First-principles data

compound; space group; case; functional; result; experiment
V2ScO4; I41/amd; -; r²SCAN+U; "modulus of rigidity (G) 51 GPa; Young modulus 140 GPa"; -
zinc-blende AlP; F-43m; -; a photovoltaic cell's simulation (drift-diffusion, with HSE06's gap and AMSET on r²SCAN's bands); power conversion efficiency (PCE) under sunlight 0 %; -
chalcopyrite InAgSe2; -; -; an optimally tuned hybrid (PBE-based, with a spin-orbit correction); computed Eg,dir − Eg,fund (OT hybrid functional) 0.00 eV; -
NbZr2H6; I4/mmm; -; DFT (r2SCAN); "energy required to liberate one H2 molecule 0.48 eV per molecule; first-step weight loss due to H2 release 0.36 %"; -
Sn3Te2S; P-3m1; -; hybrid DFT (HSE06); computed energy band gap 0.00 eV; -
L21 GaTaCo2; -; (331) slab; DFT (r2SCAN); surface energy 2.77 J/m²; -
Nb3N2; R-3c; (11-26) surface; DFT (r2SCAN); workfunction 3.46 eV; -
C6N4; P21/c; (20-1) slab; r²SCAN+D4; surface energy 0.15 J/m²; -
AlSr3Sb3; Cmce; -; hybrid DFT (HSE06); "computed smallest direct gap 1.05 eV; computed Eg^SOC 0.86 eV"; band gap 0.7 eV
ZnAg2GeTe4; I-4; -; DFT (r2SCAN); V/N 30.5 Å3/atom; -
SnTe; Pnma; -; r²SCAN+rVV10; "theoretical density 6.35 g/cm³; energy relative to competing phases 13 meV/atom; cohesive energy Ec 3.26 eV per atom"; "SnTe (Fm-3m): cohesive energy 568 kJ/mol (heats of formation); SnTe (NaCl structure, Fm-3m): density 6.51 g/cm³"
CaSiAs2; I-42d; -; DFT (r2SCAN); "theoretical density 3.75 g/cm³; energy relative to competing phases 73 meV/atom; cohesive energy Ec 3.82 eV per atom"; -